Simulation summary

## monolayer MoS2 on a polar monolayer of α-In2Se3-type Al2Se3, 2×2 on √3×√3 cells, rotated by 30°, the polar layer strained to fit, the polar layer's dipole towards MoS2, which lies on its fourfold side
r2SCAN+rVV10 results
remark: not checked against measurements
conduction band edge of MoS2 relative to the vacuum below the polar layer: -6.270 eV